Computed values

crystal & space group & case & theory & remark & result \\
\hline
clean Si(111)-2×2 with adatoms & - & reaction SiH3Cl(g) → SiH2Cl* + H* (dissociative adsorption; SiH2Cl goes to the Si rest atom and H to the Si adatom) at an adatom and the nearest rest atom (bare Si and bare Si), 1.54 nm² cell & r2SCAN+rVV10 & - & Si-Si distance at the transition state (a bond that the reaction forms) 2.46 Å; saddle-point distance R(H···Si) of the bond formed in the reaction 2.34 Å; TS bond length of the scissile Si-H bond 1.57 Å \\
one Y atom on free-standing monolayer 1H-MoS2 with O in place of both S atoms of one column & - & where it lands, in a periodic sheet of 81 atoms & HSE06+rVV10 on r2SCAN+rVV10 geometries & - & highest occupied eigenvalue aligned to the electrostatic vacuum potential on the atom's side -4.00 eV; ε$_{LUMO}$ relative to E$_{vac}$ on the atom's side -3.52 eV \\
near-interface Si dangling bond with three O back-bonds at SiO$_2$/Si-strained Si$_{0.75}$Ge$_{0.25}$(110) & - & 4.3 Å into the amorphous SiO2 from interface 2, total charge 0, reaction: Si• + H2 → Si-H + H & HSE06 & one path at one site in one model; the reactants have a lower arrangement; the products have a lower arrangement; this method missed its lab check & energy change of the reaction (products minus reactants) 0.15 eV \\
CH$_3$-functionalized a-SiO$_2$ with 4.1 Si-CH$_3$ sites per nm² & - & surface Si atom (bonded to 3 O, and to Cl of the adsorbate; 1.3 Å below the adsorbate-free surface's top heavy atom) beside reacted SiCl4 (split into Cl3Si (on O) and Cl (on Si)), coverage 0.69 per nm² & PBEsol ΔSCF on r2SCAN+rVV10 geometries & its lab check passed, but had no case like this; one small patch, and a learned potential made the glass; other products may be lower & Si 2p3/2 XPS peak position on a binding-energy scale zeroed at the adsorbate-free surface's vacuum level and calibrated with one measured line 107.84 eV; Si 2p3/2 CLS relative to the substrate component 0.00 eV \\
aqueous [Ru(OH)(H2O)5]⁺ & - & octahedral, singlet & ωB97M-V/SMD//B3LYP-D4 with 12 explicit outer waters & - & mean net charge of the outer water shell from IAO population analysis 0.22 e \\
isolated slab with 8 metal-atom layers built from bulk ferroelectric Pca21 ZrO$_2$ in the (011) orientation & - & polar axis c, with 2 × (F⁻ added on the positive face and O replaced by F on the negative face) per 38 Å² cell & r2SCAN+rVV10 & not checked against measurements; it may have no barrier to the lower form; only metastable & percent change in the distance between cation planes 1 and 2 with respect to the bulk (counting from the positively polarized surface) -13.8 %; percent change in the distance between cation planes 2 and 3 with respect to the bulk (counting from the positively polarized surface) 2.6 %; percent change in the distance between cation planes 3 and 4 with respect to the bulk (counting from the positively polarized surface) -4.8 %; percent change in the distance between cation planes 4 and 5 with respect to the bulk (counting from the positively polarized surface) -3.6 %; percent change in the distance between cation planes 5 and 6 with respect to the bulk (counting from the positively polarized surface) -3.5 %; percent change in the distance between cation planes 6 and 7 with respect to the bulk (counting from the positively polarized surface) 1.1 % \\
H_i defect in amorphous In-Ga-Zn oxide, cation ratio In:Ga:Zn = 1:2:1 & - & charge 0, with H bonded to Ga at 1.71 Å, and 2.25 Å from the nearest O & r²SCAN & a learned potential made the glass & Bader charge on H -0.08 e \\
adsorbate-free (111) surface of CoSi$_2$ with Si/Co/Si as its top three atomic layers & - & C atom (bonded to 2 H, and to Si and Co of the surface) of intact adsorbed CH2, coverage 0.91 per nm² & r2SCAN ΔSCF on r2SCAN+rVV10 geometries & not checked against measurements & C 1s BE shift from C with 4 bonded H neighbors in CH$_4$ vapor (WF of the adsorbate-free surface added) -3.15 eV; initial-state component of the C 1s XPS chemical shift with respect to C coordinated by 4 H in gaseous CH$_4$, after addition of the adsorbate-free substrate's work function 1.47 eV; core-hole screening part of ΔE$_B$(C 1s) relative to C coordinated by 4 H in CH$_4$(g), with the adsorbate-free work function Φ added -4.62 eV \\
volume diffusion of Ni in fcc Al & - & - & PBEsol & the same calculation in r2SCAN missed its lab check & activation enthalpy of diffusion, including any defect formation enthalpy 1.63 eV \\
Nb & No. 229 & isolated [111] wire in vacuum, 0.49 nm in diameter,, 3 atoms per repeat, 300 K, current along the wire & PBEsol + non-self-consistent spin-orbit coupling on rescaled r2SCAN geometries & not checked against measurements; functionals differ widely on its moments & ballistic-limit conductance (chemical potential shift Δμ = -0.2 eV) 3.57 G₀; ballistic-limit conductance (chemical potential shift Δμ = -0.1 eV) 3.13 G₀; ballistic-limit conductance (chemical potential shift Δμ = +0.1 eV) 4.72 G₀; ballistic-limit conductance (chemical potential shift Δμ = +0.2 eV) 3.39 G₀ \\
amorphous In-Ga-Zn-O (In:Ga:Zn = 2:1:2) & - & O atom (bonded to 1 In and 3 Zn at 1.95 to 2.12 Å), defect-free, quenched sample 4 & r²SCAN & such values missed their lab check; a learned potential made the glass & NQCC C_Q for ¹⁷O 4.57 MHz; asymmetry η$_Q$ of the quadrupole coupling tensor 0.27 \\
the aqueous cleavage of the Si-O bond of Si(OH)2F-OSi(OH)3 (a cluster model of SiO2) by H3PO4 with H3O⁺ & - & 3 further explicit waters, etchant at 1 mol/L, its parts already together, associative path & r2SCAN-D4/SMD//B3LYP-D4 & this method missed its lab check & free energy of the pre-reaction complex with respect to the isolated reactants at 25 °C -5.7 kJ/mol; free energy of the Si–O bond-forming transition state TS1 relative to the isolated reactants at 25 °C 37.7 kJ/mol; ΔG for forming the first intermediate, an adduct, from the separate reactants at 25 °C 24.9 kJ/mol; Gibbs free energy of the second transition state (H transfer) relative to the separated reactants at 25 °C 44.2 kJ/mol; relative Gibbs energy of the adduct INT2 (25 °C, separated reactants as zero) 43.8 kJ/mol; G(TS3, Si-O breaking) − ΣG(isolated reactants) at 25 °C 45.1 kJ/mol \\